Computed values

Q: What does r2SCAN+U shifted to the HSE06 gap give for ZnFeGeO$_{4}$ (space group P4$_{1}$22)?
A: The theoretical onset above band gap is 1.77 eV, the onset of direct absorption at 10 per μm is 4.57 eV, the direct absorption at 589 nm is 0.088 per μm and the efficiency of an ideal solar cell 0.5 μm thick by direct absorption is 3.8 %.

Q: What does r2SCAN shifted to the HSE06 gap give for EuSi2O2N2 (space group P1)?
A: The theoretical onset above band gap is 0.27 eV, the onset of direct absorption at 10 per μm is 3.25 eV, the direct absorption at 589 nm is 0.00 per μm and the efficiency of an ideal solar cell 0.5 μm thick by direct absorption is 6.2 %.

Task: estimate the r2SCAN shifted to the HSE06 gap result for BaSrAg$_{2}$Te$_{2}$F$_{2}$ (space group P4mm).
Answer: theoretical onset above band gap 0.05 eV, onset of direct absorption at 10 per μm 3.27 eV, direct absorption at 589 nm 0.00 per μm and efficiency of an ideal solar cell 0.5 μm thick by direct absorption 14.9 %

Task: estimate the r2SCAN shifted to the HSE06 gap result for KCoIrS$_{3}$ (space group P2$_{1}$/m).
Answer: theoretical onset above band gap 0.01 eV, onset of direct absorption at 10 per μm 2.43 eV, direct absorption at 589 nm 0.00 per μm and efficiency of an ideal solar cell 0.5 μm thick by direct absorption 19.1 %

Q: What does r2SCAN+rVV10 shifted to the HSE06 gap give for CsNiThSe3 (space group P-1)?
A: The theoretical onset above band gap is 0.00 eV, the onset of direct absorption at 10 per μm is 1.87 eV and the efficiency of an ideal solar cell 0.5 μm thick by direct absorption is 26.0 %.

Task: estimate the r2SCAN+rVV10 shifted to the HSE06 gap result for BaDyCuTe$_{3}$ (space group Cmcm) (remark: 4f levels left out).
Answer: theoretical onset above band gap 0.76 eV, onset of direct absorption at 10 per μm 2.92 eV, direct absorption at 589 nm 2.9 per μm and efficiency of an ideal solar cell 0.5 μm thick by direct absorption 15.7 %

Q: What does r2SCAN+U shifted to the HSE06 gap give for Fe$_{5}$Nb(PO$_{4}$)$_{6}$ (space group P1)?
A: The theoretical onset above band gap is 0.01 eV, the onset of direct absorption at 10 per μm is 3.74 eV, the direct absorption at 589 nm is 0.00 per μm and the efficiency of an ideal solar cell 0.5 μm thick by direct absorption is 8.0 %.

Q: What does r2SCAN+U shifted to the HSE06 gap give for Rb$_{2}$NaFeO$_{4}$ (space group C2)?
A: The theoretical onset above band gap is 0.10 eV, the onset of direct absorption at 10 per μm is 2.84 eV, the direct absorption at 589 nm is 0.00 per μm and the efficiency of an ideal solar cell 0.5 μm thick by direct absorption is 8.4 %.